Simulation summary

CrSiS3 (P-1) by r²SCAN+rVV10 => energy of formation -0.74 eV/atom
LiSbO3 (R-3) by r²SCAN => density 5.17 g/cm³, cohesive energy 4.32 eV/atom
NaLiB2C2 (Pbam) by r²SCAN => shear modulus 113 GPa, Young's modulus 266 GPa
tricopper germanide (I4/mmm) by r²SCAN, quasi-harmonic to first order => mean linear thermal expansion at 300 K by r2SCAN 19.5 10⁻⁶/K, mean Grüneisen parameter at 300 K by r2SCAN 2.50, thermal pressure coefficient at 300 K by r2SCAN 8.04 MPa/K